Simulation summary

When Mg7PdMo16O32 (space group No. 121) is calculated with r²SCAN+U, the average volume per atom is 12.2 Å³/atom.
We ran DFT-r2SCAN on Mg16GaAl12 (space group No. 217) and found that its incompressibility is 54 GPa.